First-principles data

ωB97M-V//ωB97X-D3(BJ) run on gaseous SiMe2(SH), name: dimethyl(sulfanyl)silicon finished: weight of Si-centered 3p orbitals in the relaxed anion's excess-electron orbital = 57 %, weight of Si-centered 3s orbitals in the relaxed anion's excess-electron orbital = 21 %, weight of H-centered 1s orbitals in the relaxed anion's excess-electron orbital = 9 %, weight of C-centered 2p orbitals in the relaxed anion's excess-electron orbital = 5 %, RMS orbital radius of the additional electron in the relaxed negative ion = 1.9 Å
DFT-r2SCAN run on interstitial chlorine in amorphous indium gallium zinc oxide (In:Ga:Zn = 2:3:1), site where the -1 charge state is a chloride anion, Cl coordinated to three In atoms at 2.48, 2.70 and 2.76 Å, E_F at the conduction band edge, with respect to 1/2 Cl2 (remark: a learned potential made the glass; not checked against measurements; one site in one model) finished: energy required to form the defect in charge state -1 = -0.73 eV
DD-PBE0 on HSE06 geometries run on beta-Si3N4, phosphorus–hydrogen defect pair (P_Si–H_i), charge -1, spin 1/2, about C1 symmetry, nucleus: Si with 4 N at 1.72 to 1.74 Å, 2.59 Å from the atom with the most spin (remark: this charge is never the stable one) finished: integrated spin magnetization in the atom's Voronoi volume = 0.036 electrons
DFT-r2SCAN run on threefold-coordinated Si atom with one dangling bond and three N neighbours, near the interface between Si3N4 and GaN(1-100), 5.0 Å into the amorphous Si3N4 from interface 2, total charge 0, reaction: Si• + H2 → Si-H + H (remark: one path at one site in one model; the released atom ends up bonded, not free; an end point may not be fully relaxed; the bonds that change differ from those named; more than one step, with one saddle converged; not checked against measurements) finished: E_TS relative to neutral DB + H2(g) = 1.05 eV